Calculated properties

## LiAuNb (space group Cmme), under 3 GPa pressure
r2SCAN results
minimum optical phonon frequency ω_min at the Γ point (imaginary modes negative): 44.40 cm⁻¹

## RbMg4P2As (space group P4/mmm), +1.2% uniaxial strain along [100]
PBEsol results
minimum optical phonon frequency ω_min at the Γ point (imaginary modes negative): 29.98 cm⁻¹

## Al3Ga2N3P2 (space group R3m)
PBEsol results
minimum optical phonon frequency ω_min at the Γ point (imaginary modes negative): 63.24 cm⁻¹

## 6H-SiC, (10-10) in-plane biaxial strain of -1%
PBEsol results
minimum optical phonon frequency ω_min at the Γ point (imaginary modes negative): 138.7 cm⁻¹
direction-averaged optical dielectric constant: 7.143
orientationally averaged refractive index in the long-wavelength limit: 2.673
lab value: unstrained SiC (6H, P63mc): electronic permittivity 6.52, refractive index 2.7

## IrMnTiHf (space group P4mm)
MACE-MPA-0 (machine-learned potential) results
minimum optical phonon frequency ω_min at the Γ point (imaginary modes negative): 100.2 cm⁻¹

## ordered ScSe0.5S0.5 (space group P63/mmc)
HSE06 results
minimum optical phonon frequency ω_min at the Γ point (imaginary modes negative): 103.7 cm⁻¹

## MgRu2Al3 (space group P4/mmm)
r2SCAN results
minimum optical phonon frequency ω_min at the Γ point (imaginary modes negative): 117.8 cm⁻¹

## AlZr2C MAX phase
PBEsol results
minimum optical phonon frequency ω_min at the Γ point (imaginary modes negative): 67.90 cm⁻¹

## In2MnSc3 (space group P4/mmm)
r2SCAN results
remark: doubtful
minimum optical phonon frequency ω_min at the Γ point (imaginary modes negative): 77.59 cm⁻¹

## Mg2Au3Sb (space group P-3m1)
PBEsol results
minimum optical phonon frequency ω_min at the Γ point (imaginary modes negative): 40.38 cm⁻¹

## Sn2O3 (space group C2/m), ε_biax = +2% in the (001) plane, all other strains zero
MACE-MPA-0+D3(BJ) (machine-learned potential) results
minimum optical phonon frequency ω_min at the Γ point (imaginary modes negative): 59.21 cm⁻¹

## ordered Cd0.8Zn0.2Se0.2Te0.8 (space group I-4m2)
PBEsol results
minimum optical phonon frequency ω_min at the Γ point (imaginary modes negative): 29.28 cm⁻¹

## Li2KP (space group Pmmn)
PET-OMAD-S+D3(BJ) (machine-learned potential) results
minimum optical phonon frequency ω_min at the Γ point (imaginary modes negative): 93.11 cm⁻¹

## W2NbSi6 (space group C222)
PBEsol results
minimum optical phonon frequency ω_min at the Γ point (imaginary modes negative): 148.8 cm⁻¹
λ: 0.257
300 K electron mean free path: 8.841 nm

## HgCs2SiSe4 (space group I-42m)
r2SCAN results
minimum optical phonon frequency ω_min at the Γ point (imaginary modes negative): 32.02 cm⁻¹

## LaBa3 (space group P-6m2), at the lattice parameters of Ba3Sr
r2SCAN results
minimum optical phonon frequency ω_min at the Γ point (imaginary modes negative): 15.32 cm⁻¹

## NiPtY2 (space group P4/mmm)
HSE12 results
minimum optical phonon frequency ω_min at the Γ point (imaginary modes negative): 83.02 cm⁻¹

## Al2GaIn3N6 (space group P3m1)
optPBE-vdW results
minimum optical phonon frequency ω_min at the Γ point (imaginary modes negative): 53.09 cm⁻¹

## Ir3BaB2 (space group P6/mmm)
SG4 results
minimum optical phonon frequency ω_min at the Γ point (imaginary modes negative): 94.17 cm⁻¹

## 4H hexagonal Ag, uniaxially strained by -2.4% along [11-20]
MACE-MPA-0 (machine-learned potential) results
minimum optical phonon frequency ω_min at the Γ point (imaginary modes negative): 42.27 cm⁻¹

## TaCu3S3Te (space group R3m), [0001], [1-100] shear strain component = +3.38%
HSE06 results
minimum optical phonon frequency ω_min at the Γ point (imaginary modes negative): 74.71 cm⁻¹

## ordered YTe0.5S0.5 (space group P63/mmc)
PBEsol results
minimum optical phonon frequency ω_min at the Γ point (imaginary modes negative): 78.13 cm⁻¹
phonon resistivity ρph perpendicular to c at room temperature: 19.99 μΩ·cm
ρph(300 K) along c: 50.23 μΩ·cm
λ: 0.132
300 K electron mean free path: 18.39 nm

## Rh5Ti (space group Cmmm), under uniaxial strain of +2% in the [001] direction, other dimensions fixed
PET-MAD-S 1.6 (machine-learned potential) results
minimum optical phonon frequency ω_min at the Γ point (imaginary modes negative): 120.4 cm⁻¹

## AgPt5 (space group Cmmm), at the lattice parameters of Pt5Cu
r2SCAN results
minimum optical phonon frequency ω_min at the Γ point (imaginary modes negative): 110.7 cm⁻¹